## UFe3B2 [P6/mmm, No. 191], neutral B vacancy, 36-atom supercell, referenced to the pure elements
MACE-MPA-0 (machine-learned potential) results
ΔEf: 2.02 eV

## LaV2Si2C [P4/mmm, No. 123], neutral Si self-interstitial, 24-atom supercell, referenced to the pure elements
r2SCAN results
ΔEf: 4.37 eV